r2SCAN+rVV10 run on BaTiO3/BaZrO3 superlattice (perovskite structure, (001) orientation), 3 and 1 cation planes in turn, stress-free, space group Pmc21 (remark: not checked against measurements) finished: ⟨Ba–X⟩ bond length = 2.867 Å, shortest Ba bond length = 2.769 Å, CN_eff(Ba) = 11.7, maximum atomic displacement of Ba relative to its ideal position = 0.15 Å, ⟨Ti–X⟩ bond length = 1.926 Å, shortest Ti bond length = 1.844 Å